{"compound": "α-cristobalite SiO2(101) (4.9 single silanols per nm²) with adsorbed SnCl4", "system": "coverage 0.61 per nm², intact", "method": "ωB97M-V//r2SCAN+rVV10", "remark": "the same calculation in r2SCAN+rVV10 missed its lab check", "E_ad (negative values indicate attraction to the surface) [eV]": -0.64}